First-principles data

a (101)-oriented tetragonal Mg₄IrCu surface in P4/mmm (9.1 Å film) was studied in DFT-PBEsol, where its density of states within about 0.2 eV of the Fermi energy equals 0.415 states/eV per atom.

Within DFT-PBEsol, a (101̄0)-oriented rhombohedral Ti₂Ni₃Cu₃ surface in R32 (3.9 Å film) is found to have a density of states within about 0.2 eV of the Fermi energy of 0.818 states/eV per atom.

Within DFT-r2SCAN, a (101̄0)-oriented trigonal AuCu₃Sn₄ surface in P3̄m1 (3.6 Å film) (remark: doubtful) is found to have a density of states within about 0.2 eV of the Fermi energy of 0.434 states/eV per atom.

Within r2SCAN+D3(BJ)-ATM, tetragonal Ca₅Pd₄Ag in P4/mmm is found to have a density of states within about 0.2 eV of the Fermi energy of 0.316 states/eV per atom.